Computed values

gas-phase reaction Ru(EtCp)(dmpd) + NH3 → Ru(EtCp)(NH2) + Hdmpd, dmpd: 2,4-dimethylpentadienyl | ωB97M(2)//PBE0-D3(BJ) (remark: not checked against measurements) | enthalpy of reaction at 298 K 242.8 kJ/mol
Si [Fd-3m], slip by 1/2[1-10] on (111), in the shuffle set, with 2×10²⁰ free electrons per cm³ | LDA on r2SCAN geometries (remark: not checked against measurements) | unstable stacking fault energy γ_usf with relaxation only normal to the slip plane 1468 mJ/m²
rutile TiO2 with 1 Ga_Ti and 1 H_i per 8-f.u. cell, most stable configuration found, cell and ions fully relaxed, P1 symmetry, ideal rutile axes (a ≤ b) | PBEsol (remark: not checked against measurements; the cell is polar, so this may be a frozen ferroelectric's response; undoped rutile TiO2 comes out much too soft; includes local shifts around the defects) | P_ion (formal charges) 12.4 μC/cm²
a-InGaZnO4 (low density, 5.24 g/cc), Ga atom (bonded to 4 O; 3.29 Å from the defect) at interstitial H (charge -1; as a hydroxyl; nearest metals Zn at 2.6 Å, In at 2.7 Å, In at 2.7 Å, Ga at 3.0 Å and Ga at 3.3 Å) | r2SCAN (remark: such values missed their lab check; a learned potential made the glass; metals trap two of the electrons, and in HSE06 such forms are almost never as stable as charge +1; includes a lasting rearrangement of the glass) | ⁷¹Ga quadrupolar coupling constant C_Q -14.7 MHz | electric field gradient asymmetry parameter 0.85
gas-phase ion-pair formation e⁻ + MoCp2(OMe)2 → MoCp2(OMe)⁺ + OCH3⁻ + e⁻ | r2SCAN-D4//ωB97X-D3(BJ) (remark: not checked against measurements) | 0 K thermochemical limit for the reaction 6.47 eV
(2×1) phase of H-covered Si(001), reaction SiHCl(g) + H* → SiH2Cl* (insertion in a surface bond) at a surface Ge atom next to Ge, periodic surface cell, 2.36 nm² | rev-vdW-DF2//r2SCAN+rVV10 (remark: not checked against measurements) | adsorption energy prior to reaction, negative for binding -0.87 eV | reaction energy ΔE, separated reactants → product -2.39 eV
tetragonal (P42/nmc) Hf0.5Zr0.5O2 with Gd on 6.25% of the cation sites and F on 3.12% of the anion sites, stress-free, one quasi-random Hf15Zr15Gd2O62F2 cell | LDA (remark: not checked against measurements) | shortest pseudocubic lattice parameter 5.042 Å | intermediate pseudocubic lattice constant 5.055 Å | longest cell edge in the pseudocubic setting 5.123 Å
amorphous HfO2/amorphous Al2O3 heterostructure, O atom (bonded to 4 Hf at 2.11 to 2.60 Å; 5.7 Å into the amorphous HfO2 from the interface) in a stack | HSE06 ΔSCF (remark: atoms' shifts narrowly missed their lab check; one small model of the interface) | O 1s CLS vs. mean BE inside a-HfO2 0.08 eV
amorphous oxide of In and Ga in the atomic ratio 1:2, Ga atom (bonded to 4 O at 1.81 to 1.89 Å), pristine, quenched model 1 | r2SCAN with semicore states (remark: such values missed their lab check; a learned potential made the glass) | ⁷¹Ga quadrupolar coupling constant C_Q -16.7 MHz
SiC [P6_3mc], Si vacancy at the pure-edge threading dislocation with b = a, 4H polytype, b = 1/3⟨11-20⟩, line direction [0001], slip plane (1-100), lowest-energy core found, defect spacing 10.1 Å along the line | HSE06 on r2SCAN geometries (remark: not checked against measurements; a neighbour fills the vacancy at the core or in the bulk) | (-2/-3) transition level above the bulk valence band maximum for the defect in bulk material 2.72 eV
phosphorus–krypton neutral-atom pair in isolation, lowest state found, positive when the dipole vector (− to +) points toward Kr | scalar-relativistic r2SCAN | electric dipole moment μ(r = 0.2 Å) 1.74 D | electric dipole moment μ(r = 0.25 Å) -2.98 D | electric dipole moment μ(r = 0.3 Å) -1.17 D | electric dipole moment μ(r = 0.35 Å) -1.34 D | electric dipole moment μ(r = 0.4 Å) 0.48 D | electric dipole moment μ(r = 0.45 Å) 0.46 D
gaseous IrH(PF3)3, name: hydridotris(trifluorophosphine)iridium | binary-encounter-Bethe (BEB) theory on Hartree-Fock orbitals with an ωB97M-V threshold (remark: not checked against measurements; Hartree-Fock's electronic state may differ from DFT's) | total electron-impact ionization cross section at 70 eV 19.1 Å² | total electron-impact ionization cross section at 100 eV 20.2 Å² | total electron-impact ionization cross section at 200 eV 18.1 Å² | total electron-impact ionization cross section at 500 eV 11.8 Å² | total electron-impact ionization cross section at 1000 eV 7.46 Å²
CaNi2Ge2 [I4/mmm] | RPBE (remark: not checked against measurements) | aa component of the squared intraband plasma frequency, (ħω_p,aa)² 25.9 eV² | c-axis Drude plasma energy squared 26.0 eV²
krypton–cadmium neutral-atom pair in isolation, CM-frame energies, classical scattering off the repulsive wall of the lowest electronic state found | scalar-relativistic ωB97M-V (remark: not checked against measurements) | elastic momentum-transfer cross section Qm at 100 eV 4.94 Å² | elastic momentum-transfer cross section Qm at 300 eV 3.10 Å² | elastic momentum-transfer cross section Qm at 1000 eV 1.74 Å² | elastic momentum-transfer cross section Qm at 3000 eV 0.907 Å²
non-crystalline In–Ga–Zn oxide with [In]:[Ga]:[Zn] = 1:1:4, O atom (neighbours Ga at 1.85 Å (which has 3 O), Ga at 1.85 Å (4 O), Zn at 1.99 Å (4 O); 3.13 Å from the defect) at an O vacancy (charge +1; the missing O was bonded to 1 Ga and 2 Zn; nearest metals Ga at 1.8 Å, Zn at 2.0 Å, Zn at 2.3 Å, Zn at 3.1 Å and Zn at 3.1 Å) | r2SCAN (remark: a learned potential made the glass; this form is never the stable one in HSE06) | spin-up minus spin-down s-electron count in the atomic PAW sphere 0.005 electrons | p-orbital spin population in the atom's PAW sphere 0.050 electrons
an O vacancy near the interface of amorphous SiO2 on monolayer MoS2, 2.5 Å into the amorphous SiO2 from interface 1, total charge 0, reaction: Si-Si + H2O → Si-OH + H-Si | RPBE (remark: one path at one site in one model; the reactants have a lower arrangement; not checked against measurements) | activation energy of the forward reaction 1.09 eV | total-energy change from initial to final state -1.97 eV
Si(OSiH3)2(OCH3)–OSiH3 in aqueous solution, before the bond indicated by the dash is attacked | B3LYP-D4/C-PCM | d(Si–O) for the bond to the leaving group 1.622 Å
clean copper (111) surface, ordered monolayer of the carboxylic acid C12H24O2 (R-COOH → RCOO* + ½ H2, R = undecyl), 2-molecule cell, 5.21 molecules/nm² | rev-vdW-DF2 (remark: this kind of calculation missed its lab check; such tilts were far too large) | average inclination of the tails to the substrate normal 26 deg
TiN [Fm-3m], close-packed B-type step (triangular microfacet) on the N-terminated (111) surface, unreconstructed single-layer step, vicinal (553) surface, terrace width 11.2 Å, second most stable edge termination in PBEsol at mid-range chemical potentials, lowest-coordinated atom N (CN 2), 0.33 excess N atoms per period relative to bulk and terraces | PBEsol (remark: such dipoles came out smaller than the few measured ones) | dipole moment per step-edge period μ_step (positive for a work function decrease) -0.148 D
zinc-blende AlP [F-43m], Ti_i center | r2SCAN with HSE06 band edges (remark: a lower state may be missing; such peaks were too low in GaN) | luminescence peak if a centre of charge +2 captures an electron radiatively 1.27 eV
amorphous oxide of Ga and Zn in the atomic ratio 5:1, Ga atom (bonded to 4 O; 2.47 Å from the defect) at an O vacancy holding two H (charge +2; as one H on metal and a hydroxyl; the missing O was bonded to 3 Ga; nearest metals Ga at 1.8 Å, Ga at 1.9 Å, Ga at 2.2 Å, Ga at 3.4 Å and Ga at 3.7 Å) | HSE06 on r2SCAN geometries (remark: such values missed their lab check; a learned potential made the glass) | ⁷¹Ga quadrupolar coupling constant C_Q -19.7 MHz
clean (10-10) facet of AlN, etch step HCl(g) → Cl (on 1 Al) + H (on 1 N) (HCl splitting its H-Cl bond, starting over Al and N), supercell cross-section 0.93 nm² | RPBE//r2SCAN+rVV10 (remark: not checked against measurements) | ΔE (separated reactants → product) -2.65 eV | energy of the same dissociation (from the separated reactants to its lowest product found, which may be bonded otherwise than in the equation) -2.86 eV
RhCp(CO)2 adsorbed on Rh(111) | RPBE//rev-vdW-DF2 (remark: the same calculation in rev-vdW-DF2 missed its lab check on binding energies) | adsorption Gibbs free energy ΔG_ads(T, p) at T = 200 °C and p = 10 Pa, harmonic approximation -0.02 eV | adsorption Gibbs free energy ΔG_ads(T, p) at T = 300 °C and p = 10 Pa, harmonic approximation 0.27 eV | adsorption Gibbs free energy ΔG_ads(T, p) at T = 400 °C and p = 10 Pa, harmonic approximation 0.55 eV
SH⁺ + Sb + 2e⁻ fragmentation channel of gas-phase Sb(SH) under electron ionization | CCSD(T)//ωB97X-D3(BJ) (remark: not checked against measurements) | 0 K thermochemical limit for the reaction 12.58 eV
wurtzite-structure GaN containing 8.33 at.% calcium and 8.33 at.% titanium relative to total cations, σ = 0, Ga40Ca4Ti4N48 SQS (one configuration), homogeneous P reversal, wurtzite → h-BN-like → inverted wurtzite | r2SCAN (remark: not checked against measurements) | energy barrier to polarisation reversal, ΔEb 359.5 meV per formula unit | ΔE between final and initial polarization states, E_final − E_initial, with dopants kept on their original sites 8.8 meV per formula unit | spontaneous polarisation along c, taken as half the switched charge 127.3 μC/cm²
the reaction SiN(C(CH3)(NCH3))(CH3)* → Me-amd* + Si* on Si-terminated MnP-type RhSi(011) (axes b < a < c), Me-amd: N,N'-dimethylacetamidinate | rev-vdW-DF2 | transition-state N–Si bond length for the bond being broken 2.18 Å | magnitude of the imaginary frequency at the transition state in the rigid-slab approximation 118 1/cm | q_ads(TS), net Bader charge -0.09 e | ΔZPE‡ (forward) -0.04 eV
gaseous RuO2Br2, name: dibromodioxoruthenium | ωB97M-V//ωB97X-D3(BJ) | Eel(S = 1) − Eel(S = 0) 0.47 eV
perovskite-type SrTiO3, (111) film clamped to the lattice of SrRuO3, space group R3c, pseudocubic axes a ≤ b ≤ c, single domain at 0 K and fixed strain | PBEsol (remark: the same calculation in r2SCAN+rVV10 missed its lab check; functionals disagree over twofold along one direction; functionals disagree on whether it's polar; the cell is polar, so this may be a frozen ferroelectric's response; omits the quantum motion that keeps real SrTiO3 non-polar) | average total (electronic + ionic) dielectric constant 260 | out-of-plane static κ 146 | static εr (E ∥ a) 255 | b-axis static dielectric constant 255 | εc(0) 272
interstitial O at the asymmetric 52.2° grain boundary (3 -4 0)/(2 -11 10) (Σ75) in CsCl-type NiAl, site ranked 100 of 141 from the most stable by a learned potential, 0.81 solute atoms per nm² | RPBE (remark: not checked against measurements; may depend on the cell's size) | impurity segregation energy measured from its most stable position in bulk NiAl (negative if trapped) -0.20 eV
gas-phase ion-pair formation e⁻ + ZnMePh → ZnMe⁺ + Ph⁻ + e⁻ | B2GP-PLYP-D3(BJ)//ωB97X-D3(BJ) (remark: not checked against measurements) | 0 K thermochemical limit for the reaction 9.76 eV
tetragonal P4mm PbTiO3(001) slab between two Rh-terminated RhAl(001) contacts held at the same potential, 17-cation-layer film, PbO termination, CsCl-structured RhAl strained to the film lattice, abrupt monodomain model | RPBE on r2SCAN+rVV10 geometries (remark: the same calculation in r2SCAN+rVV10 missed its lab check; the electrode is strained by up to 7.8%; includes any change in the interface's bonding) | Φn(P away from electrode) − Φn(P toward electrode) 0.30 eV
the reaction IrCp(CO)2* + O* → Ir(cyclo[CCHCHCHCH])(CO)2* + OH* on Ir(111) | RPBE//rev-vdW-DF2 | activation energy relative to the separately adsorbed reactants 1.21 eV